gaseous YS, name: yttrium monosulfide by binary-encounter-Bethe (BEB) theory on Hartree-Fock orbitals with an ωB97M-V threshold (remark: not checked against measurements; Hartree-Fock's electronic state may differ from DFT's) → total electron impact ionisation cross-section at 50 eV 11.3 Å², total electron impact ionisation cross-section at 70 eV 10.8 Å², total electron impact ionisation cross-section at 100 eV 9.68 Å², total electron impact ionisation cross-section at 200 eV 6.94 Å², total electron impact ionisation cross-section at 500 eV 3.79 Å², total electron impact ionisation cross-section at 1000 eV 2.24 Å²
gaseous TaCl3(OMe), name: trichloro(methoxo)tantalum by binary-encounter-Bethe (BEB) theory on Hartree-Fock orbitals with an ωB97M-V threshold (remark: not checked against measurements; Hartree-Fock's electronic state may differ from DFT's) → total electron impact ionisation cross-section at 50 eV 15.9 Å², total electron impact ionisation cross-section at 70 eV 17.0 Å², total electron impact ionisation cross-section at 100 eV 16.6 Å², total electron impact ionisation cross-section at 200 eV 13.2 Å², total electron impact ionisation cross-section at 500 eV 7.79 Å², total electron impact ionisation cross-section at 1000 eV 4.73 Å²
gaseous BHEt, name: ethylhydridoboron by binary-encounter-Bethe (BEB) theory on Hartree-Fock orbitals with an ωB97M-V threshold (remark: not checked against measurements) → total electron impact ionisation cross-section at 50 eV 7.77 Å², total electron impact ionisation cross-section at 70 eV 8.12 Å², total electron impact ionisation cross-section at 100 eV 7.80 Å², total electron impact ionisation cross-section at 200 eV 6.05 Å², total electron impact ionisation cross-section at 500 eV 3.49 Å², total electron impact ionisation cross-section at 1000 eV 2.10 Å²
gaseous MnMe(CO), name: carbonyl(methyl)manganese by binary-encounter-Bethe (BEB) theory on Hartree-Fock orbitals with an ωB97M-V threshold (remark: not checked against measurements; Hartree-Fock's electronic state may differ from DFT's; a structure keeps a stray imaginary mode) → total electron impact ionisation cross-section at 50 eV 8.48 Å², total electron impact ionisation cross-section at 70 eV 9.10 Å², total electron impact ionisation cross-section at 100 eV 9.06 Å², total electron impact ionisation cross-section at 200 eV 7.55 Å², total electron impact ionisation cross-section at 500 eV 4.68 Å², total electron impact ionisation cross-section at 1000 eV 2.91 Å²